compound, symmetry, system, theory, result, experiment
CrMoCN, P3m1, "(11-20) surface, 4.2 Å film", LDA, work function 4.69 eV, -
GeO2 (001), #62, 12.2 Å thick film, EV93, calculated band gap 0.83 eV, "bulk GeO2 (rutile, P42/mnm): band gap = 4.68 eV"
RhAuSn2, P-3m1, -, PBEsol, bulk modulus 123 GPa, -
Al4Hf2ZrC6, R-3m, "Ga substituting for Al (site 1 of 2), 1 in 16", PBEsol, density of states within about 0.4 eV of the Fermi level 0.137 states/eV per atom, -